DFT results

[HISS] P on Si's site near the interface of nitrided SiO2 on the polar faces of 4H-SiC, 3.3 Å inside 4H-SiC at interface 1 with nitrided SiO₂ (Si face, (0001)) (remark: one site in one model; a metastable level in HSE06; the same calculation in HSE06 missed its lab check): position of the +1/0 charge transition level relative to the valence-band maximum of 4H-SiC = 3.57 eV, position of the 0/-1 charge transition level relative to the valence-band maximum of 4H-SiC = 3.38 eV